- melt-quenched TiN film of about 5 Å thickness between two fcc Ir(111) crystals, lowest-energy of 3 small models, layers bottom-up, close-packed directions parallel, leads aligned: r2SCAN (remark: a learned potential made the glass; the film has reacted with the leads) electrons lost per unit area by the lower Ir (Bader analysis, negative if gained) -4.0 e/nm², net sheet charge density of the TiN (Bader partitioning) 6.9 e/nm², σ_Bader(Ir, top) -2.9 e/nm²